Calculated properties

compound, space group, system, method, volume [Å³ per atom]
I2Br, "C2, monoclinic", +3% [010] uniaxial strain, r2SCAN+D3(BJ), 40.9
Cu3AsSe4, P-43m, at 0.5 GPa, vdW-DF3-opt2, 21.5
Sc2InN3, C2/c, -, DFT-LDA, 11.4
Sn4SrSe3S2, "Immm, orthorhombic", -, r2SCAN meta-GGA, 27.0